{"compound": "4H-SiC", "space_group": "P6₃mc, #186", "system": "vacancy–nitrogen complex (V(Si)–N(C)), 4H structure, net charge -3, Cs-symmetric geometry", "method": "HSE06 at r²SCAN's lattice", "average distance between the defect N atom and 3 neighboring Si atoms [Å]": 1.762}
{"compound": "Si-I", "system": "nitrogen–germanium complex (N(Si)–Ge(Si)), charge state 0, C_3v symmetry", "method": "r²SCAN", "average N–Si bond length (3 bonds of the defect N, 64-site supercell, single k-point) [Å]": 1.856, "total magnetic moment (spin contribution) [μ_B]": 1}